Simulation summary

- tetragonal SrAuSeF (P4/nmm): PET-MAD-S 1.6 (machine-learned potential) E_form -2.13 eV per atom